Computed values

| compound | space group | case | theory | remark | result |
|---|---|---|---|---|---|
| Ni7Co | Fm-3m, No. 225 | - | HSE06 | doubtful: it includes the strain energy of another functional's geometry | formation energy -0.1 eV atom⁻¹ |
| Co2Mg2Si | P4/mbm, No. 127 | same cell size and shape as Mg2Co2Ge | GGA-PBEsol | - | avg. NN distance rNN 2.415 angstrom; mean distance between the silicon site and the 4 closest atoms 2.272 angstrom |